Simulation summary

Compound; Space group; System; Functional; Remark; Result
bixbyite In2O3; -; oxygen-site nitrogen adjacent to an indium vacancy (NO–VIn), at the In site with 6 O neighbors (average distance 2.19 Å), spin moment 1 μB in the +1 charge state and 2 μB in the 0 charge state, with the +1 charge state in a metastable structure; r2SCAN; "one charge is never the lowest (negative U); such values missed their lab check"; "ΔE_rel at q = +1, initial geometry q = 0 0.97 eV; S_HR in charge state +1, from the geometry of charge state 0 37; ħω_eff, charge state q = +1, along the +1/0 configuration coordinate 22 meV; ħω_eff, charge state q = 0, along the +1/0 configuration coordinate 25 meV"
low quartz (SiO2); -; oxygen-site sulfur adjacent to silicon-site zirconium (SO–ZrSi), M_tot = 1 μ_B at q = +3, M_tot = 0 μ_B at q = +2, metastable state at q = +3; DD-r2SCAN; "it has rearranged away from the named sites; an unsure charge correction; such values missed their lab check"; "ΔE_rel at q = +3, initial geometry q = +2 1.25 eV; S_HR in charge state +3, from the geometry of charge state +2 32; ħω_eff, charge state q = +3, along the +3/+2 configuration coordinate 31 meV; ΔE_rel at q = +2, initial geometry q = +3 1.43 eV; S_HR in charge state +2, from the geometry of charge state +3 35; ħω_eff, charge state q = +2, along the +3/+2 configuration coordinate 33 meV"
monoclinic ZrO2; P21/c, monoclinic; zirconium-site beryllium (BeZr), M_tot = 0 μ_B at q = 0, M_tot = 1 μ_B at q = -1, metastable state at q = -1; HISS; "it has rearranged away from the named sites; the same atoms are lower as another defect; a lower electronic state was found; one charge is never the lowest (negative U); from an extrapolated curve; such values missed their lab check"; ΔE_rel at q = -1, initial geometry q = 0 4.48 eV
wurtzite ZnO; -; oxygen-site carbon (CO), M_tot = 0 μ_B at q = +6, M_tot = 1 μ_B at q = +5, metastable state at q = +6; r2SCAN; "one charge is never the lowest (negative U); an unsure charge correction; one charge would lose its carrier to a band; from an extrapolated curve; such values missed their lab check"; ΔE_rel at q = +5, initial geometry q = +6 1.00 eV
α-Al2O3; R-3c, rhombohedral; aluminum-site carbon adjacent to an oxygen vacancy (CAl–VO), M_tot = 0 μ_B at q = +3, M_tot = 1 μ_B at q = +2, metastable state at q = +3; HISS; "one charge is never the lowest (negative U); such values missed their lab check"; "ΔE_rel at q = +3, initial geometry q = +2 2.55 eV; S_HR in charge state +3, from the geometry of charge state +2 33; ħω_eff, charge state q = +3, along the +3/+2 configuration coordinate 74 meV; ΔE_rel at q = +2, initial geometry q = +3 2.51 eV; S_HR in charge state +2, from the geometry of charge state +3 30; ħω_eff, charge state q = +2, along the +3/+2 configuration coordinate 80 meV"
4H-SiC; P63mc, hexagonal; carbon-site boron adjacent to a carbon vacancy (BC–VC), C_k–C_k site pair, M(q = +1) = 0 μ_B, M(q = 0) = 1 μ_B; HISS; such values missed their lab check; "ΔE_rel at q = +1, initial geometry q = 0 0.73 eV; S_HR in charge state +1, from the geometry of charge state 0 17; ħω_eff, charge state q = +1, along the +1/0 configuration coordinate 40 meV; ΔE_rel at q = 0, initial geometry q = +1 0.62 eV; S_HR in charge state 0, from the geometry of charge state +1 14; ħω_eff, charge state q = 0, along the +1/0 configuration coordinate 39 meV"
Si2N2O; Cmc21; O on N's site, net spin 0 μB at charge -1 and 1 μB at charge -2, in a metastable form at charge -2; HSE06; "one charge is never the lowest (negative U); one charge would lose its carrier to a band; from an extrapolated curve; such values missed their lab check"; "ΔE_rel at q = -2, initial geometry q = -1 1.31 eV; S_HR in charge state -2, from the geometry of charge state -1 38"
polar orthorhombic HfO2; Pca21, orthorhombic; hafnium-site scandium (ScHf), spin magnetic moments of 2 and 1 μB in charge states +1 and 0, respectively; r2SCAN; "the same atoms are lower as another defect; one charge would lose its carrier to a band; from an extrapolated curve; such values missed their lab check"; "ΔE_rel at q = +1, initial geometry q = 0 0.61 eV; S_HR in charge state +1, from the geometry of charge state 0 19"
diamond-cubic Ge; Fd-3m, cubic; phosphorus–vacancy pair (E center) (PGe–VGe), spin magnetic moments of 0 and 1 μB in charge states -1 and -2, respectively; HISS; "the spin is unsure; such values missed their lab check"; "ΔE_rel at q = -1, initial geometry q = -2 0.10 eV; S_HR in charge state -1, from the geometry of charge state -2 9.5; ħω_eff, charge state q = -1, along the -1/-2 configuration coordinate 10 meV; ΔE_rel at q = -2, initial geometry q = -1 0.12 eV; S_HR in charge state -2, from the geometry of charge state -1 12; ħω_eff, charge state q = -2, along the -1/-2 configuration coordinate 11 meV"
wurtzite GaN; -; gallium-site germanium adjacent to a nitrogen self-interstitial (Ge_Ga–N_i), spin magnetic moments of 2 and 1 μB in charge states +2 and +1, respectively; HISS; "the pair isn't bound at some charges; such values missed their lab check"; "ΔE_rel at q = +2, initial geometry q = +1 0.89 eV; S_HR in charge state +2, from the geometry of charge state +1 17; ħω_eff, charge state q = +2, along the +2/+1 configuration coordinate 50 meV; ΔE_rel at q = +1, initial geometry q = +2 0.95 eV; S_HR in charge state +1, from the geometry of charge state +2 17; ħω_eff, charge state q = +1, along the +2/+1 configuration coordinate 53 meV"
zinc blende ZnS; -; zinc vacancy (VZn), spin magnetic moments of 1 and 0 μB in charge states +1 and 0, respectively; HISS; such values missed their lab check; "ΔE_rel at q = +1, initial geometry q = 0 0.47 eV; S_HR in charge state +1, from the geometry of charge state 0 25; ħω_eff, charge state q = +1, along the +1/0 configuration coordinate 17 meV; ΔE_rel at q = 0, initial geometry q = +1 0.61 eV; S_HR in charge state 0, from the geometry of charge state +1 31; ħω_eff, charge state q = 0, along the +1/0 configuration coordinate 18 meV"
zinc blende CdTe; F-43m, cubic; cadmium-site tantalum (TaCd), spin magnetic moments of 1 and 2 μB in charge states +2 and +1, respectively; HISS; such values missed their lab check; "ΔE_rel at q = +2, initial geometry q = +1 0.29 eV; S_HR in charge state +2, from the geometry of charge state +1 20; ħω_eff, charge state q = +2, along the +2/+1 configuration coordinate 14 meV; ΔE_rel at q = +1, initial geometry q = +2 0.30 eV; S_HR in charge state +1, from the geometry of charge state +2 19; ħω_eff, charge state q = +1, along the +2/+1 configuration coordinate 15 meV"
zinc blende ZnSe; F-43m, cubic; selenium self-interstitial (Se_i), spin magnetic moments of 1 and 0 μB in charge states +1 and 0, respectively; HSE06; such values missed their lab check; "ΔE_rel at q = +1, initial geometry q = 0 0.30 eV; S_HR in charge state +1, from the geometry of charge state 0 20; ħω_eff, charge state q = +1, along the +1/0 configuration coordinate 13 meV; ΔE_rel at q = 0, initial geometry q = +1 0.36 eV; S_HR in charge state 0, from the geometry of charge state +1 21; ħω_eff, charge state q = 0, along the +1/0 configuration coordinate 16 meV"
HfZrO4; Pc, monoclinic; oxygen vacancy adjacent to a hydrogen interstitial defect (V_O–H_i), on the O sublattice with 2 Hf and 2 Zr neighbours, average bond length 2.19 Å, total magnetization 0 μB for q = -1 and 1 μB for q = -2, in a metastable structure at q = -2; DD-r2SCAN; such values missed their lab check; "ΔE_rel at q = -1, initial geometry q = -2 0.89 eV; S_HR in charge state -1, from the geometry of charge state -2 24; ħω_eff, charge state q = -1, along the -1/-2 configuration coordinate 29 meV; ħω_eff, charge state q = -2, along the -1/-2 configuration coordinate 27 meV"
InGaZnO4; P2/m, monoclinic; gallium-site aluminum adjacent to an oxygen self-interstitial (Al_Ga–O_i), ordered cations, spin moment of 1 μB in the +1 charge state and 0 μB in the 0 charge state; HISS; such values missed their lab check; "ΔE_rel at q = +1, initial geometry q = 0 1.43 eV; S_HR in charge state +1, from the geometry of charge state 0 39; ħω_eff, charge state q = +1, along the +1/0 configuration coordinate 33 meV; ΔE_rel at q = 0, initial geometry q = +1 1.67 eV; S_HR in charge state 0, from the geometry of charge state +1 44; ħω_eff, charge state q = 0, along the +1/0 configuration coordinate 35 meV"
C; Fd-3m; Co on C's site, net spin 2 μB at charge -1 and 3 μB at charge -2; r2SCAN; such values missed their lab check; "ΔE_rel at q = -1, initial geometry q = -2 0.18 eV; S_HR in charge state -1, from the geometry of charge state -2 3.4; ħω_eff, charge state q = -1, along the -1/-2 configuration coordinate 53 meV; ΔE_rel at q = -2, initial geometry q = -1 0.19 eV; S_HR in charge state -2, from the geometry of charge state -1 3.6; ħω_eff, charge state q = -2, along the -1/-2 configuration coordinate 53 meV"